Simulation summary

We ran DFT (r2SCAN) on Ti2IrAl3 (Cmmm) and found that its theoretical density is 6.742 g/cm3, its mean nearest-neighbour distance is 2.736 Å, its cell length a is 3.896 Å, its unit-cell edge length b is 11.96 Å, its cell length c is 3.899 Å and its mean distance d_avg of the 12 nearest atoms from the Ir site is 2.745 Å.
When MgTi3Fe8 (R3m) is calculated with DFT (r2SCAN) (remark: doubtful), the theoretical density is 6.346 g/cm3, the mean nearest-neighbour distance is 2.550 Å, the cell length a is 4.843 Å, the cell length c is 23.75 Å and the mean distance d_avg of the 16 nearest atoms from the Ti site is 2.871 Å.
When C18H8N4Te2 (C2/m) is calculated with r2SCAN+D3(BJ), the theoretical density is 2.559 g/cm3, the mean nearest-neighbour distance is 1.272 Å, the cell length a is 10.99 Å, the unit-cell edge length b is 18.95 Å, the cell length c is 3.357 Å and the lattice angle β of the conventional cell is 96.39 deg.
We ran DFT (PBEsol) on lanthanum scandate (P2/c) and found that its theoretical density is 5.787 g/cm3, its mean nearest-neighbour distance is 2.141 Å, its cell length a is 5.713 Å, its unit-cell edge length b is 7.163 Å, its cell length c is 6.514 Å and its lattice angle β of the conventional cell is 93.40 deg. As measured, LaScO3 (perovskite, Pnma) has a density of 5.786 g/cm³ (from unit-cell volume).
We ran DFT (r2SCAN) on SrMg2Pd (Cmcm) and found that its theoretical density is 3.973 g/cm3 and its mean nearest-neighbour distance is 2.870 Å.
When SrCaCu2F8 (I422) is calculated with DFT (r2SCAN), the theoretical density is 4.228 g/cm3, the mean nearest-neighbour distance is 1.984 Å, the cell length a is 5.534 Å, the cell length c is 10.44 Å and the mean distance d_avg of the 4 nearest atoms from the Cu site is 1.897 Å.
When In3B5N5P3 (P3m1) is calculated with r2SCAN+D3(BJ), the theoretical density is 4.807 g/cm3, the mean nearest-neighbour distance is 1.944 Å, the cell length a is 2.873 Å, the cell length c is 27.14 Å and the first-shell ⟨d⟩ at the In site is 2.548 Å.
We ran DFT (PBEsol) on Co (Fm-3m) and found that its theoretical density is 9.416 g/cm3, its mean nearest-neighbour distance is 2.450 Å, its cell length a is 3.464 Å and its mean distance d_avg of the 12 nearest atoms from the Co site is 2.450 Å. In experiments on it, the density is 8.8 g/cm³ (fcc, 298 K) and a = 3.544 Å (fcc, high-temperature phase).
We ran r2SCAN+D3(BJ) on TiWS2Se2 (P-3m1) and found that its theoretical density is 6.334 g/cm3, its mean nearest-neighbour distance is 2.456 Å, its cell length a is 3.308 Å, its cell length c is 25.11 Å and its mean distance d_avg of the 6 nearest atoms from the Ti site is 2.473 Å.
When Ti5Ga (Cmmm) is calculated with DFT (PBEsol), the theoretical density is 5.333 g/cm3, the mean nearest-neighbour distance is 2.810 Å, the cell length a is 3.982 Å, the unit-cell edge length b is 12.19 Å, the cell length c is 3.966 Å and the first-shell ⟨d⟩ at the Ti site is 2.936 Å.
We ran DFT (r2SCAN) on CdMnSn (P4/nmm) (remark: not the ground state) and found that its theoretical density is 7.330 g/cm3, its mean nearest-neighbour distance is 2.861 Å, its cell length a is 4.427 Å, its cell length c is 6.612 Å and its mean distance d_avg of the 9 nearest atoms from the Sn site is 2.982 Å.
We ran DFT (r2SCAN) on InAlB2Sb4 (I-42m) and found that its theoretical density is 5.454 g/cm3, its mean nearest-neighbour distance is 2.459 Å, its cell length a is 5.733 Å, its cell length c is 12.05 Å and its mean distance d_avg of the 2 nearest atoms from the Sb site is 2.384 Å.
We ran DFT (r2SCAN) on Ca2Cr2O5 (P4/mmm) (remark: not the ground state) and found that its theoretical density is 4.134 g/cm3, its mean nearest-neighbour distance is 2.046 Å, its cell length a is 3.820 Å, its cell length c is 7.271 Å and its mean distance d_avg of the 5 nearest atoms from the Cr site is 1.912 Å.
When InCu2Sb (P2_1/m) is calculated with DFT (r2SCAN), the theoretical density is 8.220 g/cm3, the mean nearest-neighbour distance is 2.578 Å, the cell length a is 5.073 Å, the unit-cell edge length b is 4.113 Å, the cell length c is 7.359 Å and the lattice angle β of the conventional cell is 106.9 deg.
We ran DFT (PBEsol) on V5Au7 (C2/m) and found that its theoretical density is 14.74 g/cm3, its mean nearest-neighbour distance is 2.700 Å, its cell length a is 9.024 Å, its unit-cell edge length b is 3.810 Å, its cell length c is 11.42 Å and its lattice angle β of the conventional cell is 110.4 deg.
We ran DFT (PBEsol) on Mo7Ru (Im-3m) and found that its theoretical density is 10.62 g/cm3, its mean nearest-neighbour distance is 2.697 Å, its cell length a is 6.229 Å and its mean distance d_avg of the 8 nearest atoms from the Mo site is 2.697 Å.